Calculated properties

Within r2SCAN meta-GGA, the complex formed by an O substitutional on P and an O substitutional on P in GaP (charge +2, C2v symmetry) is found to have a ⟨d(O–Ga)⟩ (other O of the defect pair, 3 neighbors, 64-site cell, 1 k-point) of 2.015 Å, a mean O–Ga distance (one O of the defect pair to 3 Ga neighbours, 64-site cell, 1 k-point) of 2.012 Å and a net integrated spin magnetization of 0 μ_B.